First-principles data

rev-vdW-DF2 gives CH2C(CH)O* → CH2C(C)O* + H* on Ru(10-11) a C-H distance in the transition state (breaking bond) of 1.48 Å, a magnitude of the transition state's imaginary frequency (rigid slab) of 738 cm-1, a net Bader charge on the adsorbate in the transition state of -0.96 e and a zero-point correction to the forward barrier of -0.13 eV.

rev-vdW-DF2 predicts that the elementary step CH2CH(C)O* + O* → CHCH(C)O* + OH* on Mo(111) has a C-H distance in the transition state (breaking bond) of 1.46 Å, a H-O distance in the transition state (forming bond) of 1.20 Å, a magnitude of the transition state's imaginary frequency (rigid slab) of 1397 cm-1, a net Bader charge on the adsorbate in the transition state of -2.90 e and a zero-point correction to the forward barrier of -0.13 eV.